First-principles data

At the rigid-ion Morse (force field) level, ecandrewsite (zinc metatitanate) (+1% equibiaxial strain in (0001)) shows an E_strain of 2.634 meV per atom and a mean in-plane stress (negative in compression) of 4.006 GPa.

At the r²SCAN level, CuAgGeS3 (Cm) (-0.75% equibiaxial strain in (001)) shows an E_strain of 0.648 meV per atom and a mean in-plane stress (negative in compression) of -0.606 GPa.

According to CHGNet 0.3.0 (machine-learned potential), Ba2BiTaO6 (R-3) (+2.4% shear strain between [1-100] and [0001]) has an E_strain of 0.185 meV per atom and a σ_shear of 0.557 GPa.

According to EAM (force field), Co3Pt3Cu (Cm) (+2.25% shear strain between [001] and [010]) has an E_strain of 1.687 meV per atom and a σ_shear of 1.915 GPa.

At the r²SCAN level, Y2Ru2O7 (yttrium ruthenate) (Fd-3m) (-3% equibiaxial strain in (001)) (remark: doubtful) shows an E_strain of 25.41 meV per atom.

According to PET-MAD-S 1.6 (machine-learned potential), VMo2NbO8 (P2/m) (-0.5% equibiaxial strain in (100)) has an E_strain of 0.449 meV per atom and a mean in-plane stress (negative in compression) of -1.299 GPa.

At the DFT-LDA level, RaCrS2 (P4/nmm) (+3% equibiaxial strain in (001)) shows an E_strain of 21.27 meV per atom and a mean in-plane stress (negative in compression) of 4.570 GPa.

According to GGA-PBEsol, orthorhombic tridymite (SiO2) (C2221) (+3.6% shear strain between [001] and [100]) has an E_strain of 1.390 meV per atom and a σ_shear of 0.810 GPa.

According to r²SCAN, Ni2AgCu2Al5 (C2/m) (-1.2% biaxial strain in the (010) plane) (remark: doubtful) has an E_strain of 3.439 meV per atom.

At the CHGNet 0.3.0+D3(BJ) (machine-learned potential) level, In4GaSb5 (I-4) (+4.5% shear strain between [001] and [100]) shows an E_strain of -1.481 meV per atom and a σ_shear of -0.095 GPa.

At the r²SCAN+rVV10 level, Ge2BiSc3Te8 (Pm) (uniaxial strain ∥ [010]: +1.5%, transverse dimensions constant) shows an E_strain of 1.339 meV per atom and a σ_uniaxial (tensile > 0) of 1.039 GPa.

At the GGA-PBEsol level, ordered Sn0.5Si0.5O2 (Cc) (+4.5% [001]/[010] shear strain) shows an E_strain of 0.727 meV per atom and a σ_shear of 0.314 GPa.

According to MACE-MPA-0 (machine-learned potential), Ba3Sr2CaPd3Ag3 (C2) ((100) plane strained biaxially by +2%, remaining dimensions unchanged) has an E_strain of 4.802 meV per atom and a mean in-plane stress (negative in compression) of 1.154 GPa.

At the rev-vdW-DF2 level, MgV2O2F8 (C2/m) (+1% equibiaxial strain in (001)) shows an E_strain of 0.335 meV per atom and a mean in-plane stress (negative in compression) of 0.745 GPa.

At the GGA-PBEsol level, In3GaAs2Sb2 (Pmm2) (uniaxially strained by -0.5% along [010]) shows an E_strain of 0.202 meV per atom and a σ_uniaxial (tensile > 0) of -0.287 GPa.

At the PET-OMAD-S (machine-learned potential) level, ramsdellite titanium(IV) oxide (Pnma) (uniaxially strained by +1.5% along [010]) shows an E_strain of 2.415 meV per atom and a σ_uniaxial (tensile > 0) of 4.665 GPa.

At the Stillinger-Weber (force field) level, a two-dimensional structure of WMoS3Se (uniaxial strain of -2% in the sheet plane, transverse to the shortest primitive vector) shows an E_strain of 4.039 meV per atom and a σ2D (uniaxial, tensile positive) of -2.247 N/m.

According to PET-OMAD-S (machine-learned potential), Y2Pd3ZnSi4 (P-4m2) ((001) plane strained biaxially by +2%, remaining dimensions unchanged) has an E_strain of 10.03 meV per atom and a mean in-plane stress (negative in compression) of 4.599 GPa.

At the PET-OMAD-S (machine-learned potential) level, Pd4In3 (R-3) (+0.75% uniaxial strain along [1-100]) shows an E_strain of 0.105 meV per atom and a σ_uniaxial (tensile > 0) of 0.307 GPa.

At the GGA-PBEsol level, ZnTe (P63mc) (-1% biaxial strain in the (0001) plane) shows an E_strain of 2.252 meV per atom and a mean in-plane stress (negative in compression) of -1.110 GPa.

At the r²SCAN level, D022 VPt3 (+2.4% equibiaxial strain in (001)) (remark: doubtful) shows an E_strain of 18.19 meV per atom and a mean in-plane stress (negative in compression) of 7.615 GPa.

According to SevenNet-0 (machine-learned potential), Pd5Ag2Te (I4mm) (uniaxial strain ∥ [001]: +2.4%, transverse dimensions constant) has an E_strain of 4.690 meV per atom and a σ_uniaxial (tensile > 0) of 3.580 GPa.

According to GGA-PBEsol, Ba3SrPd4Te4 (C2) (+1.5% biaxial strain in the (010) plane) has an E_strain of 3.248 meV per atom and a mean in-plane stress (negative in compression) of 1.338 GPa.

According to MS0, CdTe (cadmium(II) telluride) (+3% [001]/[110] shear strain) has an E_strain of 2.031 meV per atom and a σ_shear of 0.632 GPa.